DFT results

rev-vdW-DF2 predicts that the CCHO adsorbate on Mo(321) has a net Bader charge of the adsorbate of -1.62 e, a work function shift on adsorption at 1 adsorbate per 1.11 nm² of 0.06 eV and a highest harmonic vibrational frequency of the adsorbate of 2991 cm⁻¹.

r²SCAN+rVV10 gives TaCl5 on 1 ML H-capped Si(110) (one H atop each top Si) (undissociated, 0.80 molecules/nm²) a net Bader charge of the adsorbate of -0.07 e and an adsorbate-induced shift of the vacuum level of 0.09 eV.

rev-vdW-DF2 gives CF3C(O)2CC(CF3)O adsorbed on Rh(211) a net Bader charge of the adsorbate of -1.44 e, a work function shift on adsorption at 1 adsorbate per 1.78 nm² of 0.34 eV and a highest harmonic vibrational frequency of the adsorbate of 1437 cm⁻¹.

rev-vdW-DF2 predicts that H-precovered Ru(0001) (7.9 H per nm²) with adsorbed H2 (surface cell area 1.02 nm²) has a net Bader charge of the adsorbate of -0.03 e, a work-function difference between the surface with and without the adsorbate of -0.19 eV and a highest harmonic vibrational frequency of the adsorbate of 2466 cm⁻¹.

r²SCAN+rVV10 gives trifluoroacetylacetone (enol) adsorbed on bare anatase TiO2(101) (undissociated, 0.86 molecules/nm²) a net Bader charge of the adsorbate of 0.05 e and an adsorbate-induced shift of the vacuum level of -0.71 eV.

r²SCAN+rVV10 gives TiF4/m-ZrO2(-111) (clean surface) (undissociated, 0.75 molecules/nm²) a net Bader charge of the adsorbate of -0.38 e and an adsorbate-induced shift of the vacuum level of 0.76 eV.

rev-vdW-DF2 predicts that Al/Ni-terminated NiAl(110) with adsorbed Al(C2H5) has a net Bader charge of the adsorbate of 0.84 e, a work function shift on adsorption at 1 adsorbate per 0.94 nm² of -0.42 eV and a highest harmonic vibrational frequency of the adsorbate of 2992 cm⁻¹.

r²SCAN+rVV10 predicts that Hf(OMe)4 adsorbed on bare TiN(100) (coverage 0.86 per nm², intact) has a net Bader charge of the adsorbate of -0.45 e and a ΔΦ_ads of -0.60 eV.

rev-vdW-DF2 predicts that TiBr4 adsorbed on Si-terminated C54-TiSi2(111) precovered with 17.6 Ti per nm² (1.36 nm² cell) (remark: the program warned about an electronic state; it may split as it lands) has a net Bader charge of the adsorbate of -2.05 e, a work-function difference between the surface with and without the adsorbate of 0.34 eV and a highest harmonic vibrational frequency of the adsorbate of 217 cm⁻¹.

rev-vdW-DF2 predicts that Ni/Si-terminated NiSi(111) with adsorbed SiHCH2CHCH2 (remark: the surface itself rearranges) has a net Bader charge of the adsorbate of -1.00 e, a work function shift on adsorption at 1 adsorbate per 1.16 nm² of -0.41 eV and a highest harmonic vibrational frequency of the adsorbate of 2989 cm⁻¹.

r²SCAN+rVV10 predicts that BH3 on a (2×2)-O overlayer at fcc hollows on Ir(111), θ_O = 1/4 ML (undissociated, 0.98 molecules/nm²) (remark: at best metastable, as a reacted form is lower in r2SCAN+rVV10) has a net Bader charge of the adsorbate of 0.20 e and a ΔΦ_ads of -0.33 eV.

r²SCAN+rVV10 predicts that SiH(NMe2)3 adsorbed on hydroxylated α-Al2O3(0001), with 15.3 bridging OH per nm² (undissociated, 0.73 molecules/nm²) has a net Bader charge of the adsorbate of 0.05 e and an adsorbate-induced shift of the vacuum level of 0.39 eV.

rev-vdW-DF2 gives SiH3Cl adsorbed on Si-terminated NiSi2(111) precovered with 3.3 (EtCp) per nm² (surface cell area 1.54 nm²) (remark: the layer has a lower arrangement that the search missed; the search may have missed a lower arrangement of the layer) a net Bader charge of the adsorbate of -0.03 e, a work-function difference between the surface with and without the adsorbate of 0.37 eV and a highest harmonic vibrational frequency of the adsorbate of 2209 cm⁻¹.

rev-vdW-DF2 gives the CH3CH adsorbate on Co(0001) a net Bader charge of the adsorbate of -0.40 e, a work function shift on adsorption at 1 adsorbate per 0.85 nm² of -0.54 eV and a highest harmonic vibrational frequency of the adsorbate of 3007 cm⁻¹.

r²SCAN+rVV10 gives WCl5 on 2×1-reconstructed Si0.5Ge0.5(100) with both atoms of each dimer capped by one H (undissociated, 0.82 molecules/nm²) (remark: one random arrangement of the alloy) a net Bader charge of the adsorbate of -0.22 e, an adsorbate-induced shift of the vacuum level of 0.70 eV and an absolute value of the Hirshfeld magnetic moment on the adsorbate of 0.98 μ_B.

rev-vdW-DF2 predicts that the CH3NCH adsorbate on the mixed molybdenum/nitrogen termination of beta-Mo2N(001) has a net Bader charge of the adsorbate of -0.96 e, a work function shift on adsorption at 1 adsorbate per 1.08 nm² of -0.21 eV and a highest harmonic vibrational frequency of the adsorbate of 3013 cm⁻¹.

r²SCAN+rVV10 predicts that MoCl5 on m-HfO2(-111) bearing 2.3 singly coordinated OH, 2.3 bridging OH and 2.3 molecular H2O per nm² (undissociated, 0.76 molecules/nm²) (remark: partly dissociated, with a bond stretched by over 18%; a bond of the surface opens) has a net Bader charge of the adsorbate of -0.61 e, an adsorbate-induced shift of the vacuum level of 1.00 eV and an absolute value of the Hirshfeld magnetic moment on the adsorbate of 1.04 μ_B.

rev-vdW-DF2 predicts that surface-bound Si(CH3)(N(C(CH3)(NCH3))(CH3)) on a (111)-oriented copper substrate has a net Bader charge of the adsorbate of 0.15 e, a work function shift on adsorption at 1 adsorbate per 0.9 nm² of -1.57 eV and a highest harmonic vibrational frequency of the adsorbate of 3071 cm⁻¹.

rev-vdW-DF2 gives CoH(PF3)2 surface species on a CoSi2(111) slab with silicon termination a net Bader charge of the adsorbate of -0.27 e, a work function shift on adsorption at 1 adsorbate per 1.12 nm² of 0.03 eV and a highest harmonic vibrational frequency of the adsorbate of 1149 cm⁻¹.

r²SCAN+rVV10 gives SiMe3F adsorbed on α-cristobalite SiO2(101) with 2.4 OSiMe3 and 2.4 OH per nm² (undissociated, 0.61 molecules/nm²) (remark: distant slab atoms move, so it may depend on the cell's size; one of several forms of this termination) a net Bader charge of the adsorbate of 0.00 e and an adsorbate-induced shift of the vacuum level of -0.10 eV.

rev-vdW-DF2 gives adsorbed CH3C(O)CHC(CH2)O on the Si-terminated (011) facet of PtSi (axes chosen so that b < a < c) a net Bader charge of the adsorbate of -1.69 e, a work function shift on adsorption at 1 adsorbate per 1.58 nm² of -0.54 eV and a highest harmonic vibrational frequency of the adsorbate of 3086 cm⁻¹.

rev-vdW-DF2 predicts that RhF adsorbed at the Si-terminated (011) face of MnP-structured RhSi, with axes b < a < c (remark: a bond is so stretched that an adsorbate may be little more than its pieces) has a net Bader charge of the adsorbate of -1.30 e, a work function shift on adsorption at 1 adsorbate per 1.58 nm² of -0.06 eV and a highest harmonic vibrational frequency of the adsorbate of 538 cm⁻¹.

rev-vdW-DF2 predicts that Ni(cyclo[CCHCHCHCH])(NO) adsorbed on Ni-terminated δ-Ni2Si(100) (axes b < a < c) has a net Bader charge of the adsorbate of -0.73 e, a work function shift on adsorption at 1 adsorbate per 1.05 nm² of -0.12 eV and a highest harmonic vibrational frequency of the adsorbate of 3088 cm⁻¹.

r²SCAN+rVV10 gives atomic Cl adsorbed on GaN(0001), with three F for every four top Ga atoms (at an adsorbate coverage of 0.95 per square nanometre) (remark: a self-trapped state could be lower; the gap nearly closes, so it's sensitive to the cell and method; the slab has an unscreened polarization field; a bond of the surface opens) a net Bader charge of the adsorbate of -0.58 e, an adsorbate-induced shift of the vacuum level of -0.41 eV and an absolute value of the Hirshfeld magnetic moment on the adsorbate of 0.00 μ_B.